First-principles data

LiTaCoAl (space group F-43m) by LDA => harmonic average of the effective mass of holes over crystal directions 0.437 m₀
rock-salt CaO (space group Fm-3m), Pd substituting for Ca, 1 in 16 by HSE06 (remark: doubtful) => calculated largest gap near EF 2.745 eV; vs lab value: undoped CaO (Fm-3m): band gap 6.9 eV (direct, from optical data)
TaFeIrAl (space group I-4m2) by PBEsol => a-axis lattice constant 4.288 angstrom, cell length c 6.079 angstrom
Cd2Hg2SSe3 (space group Pm), Te substituting for Se (site 1 of 3), 1 in 12 by LDA (remark: doubtful: it includes the strain energy of another functional's geometry) => ΔE_sub 0.41 eV
TaCuAl6 (space group P4/mmm) by r2SCAN => a-axis lattice constant 3.885 angstrom, cell length c 8.065 angstrom
VMn2Al5 (space group I4/mmm) by PBEsol => near-Fermi-level density of states (DOS, window half-width ≈ 0.4 eV) 0.513 states/eV per atom, spin polarization ratio near the Fermi energy -29.24 %, maximum local spin moment 2.124 μB
RbCuTe3 (space group C2/c), (001) facet, film 15.4 angstroms in thickness by r2SCAN+SOC => work function 4.81 eV
Ca2AgN (space group Cmcm), (110) facet, film 10.4 angstroms in thickness by r2SCAN => ionisation energy 2.52 eV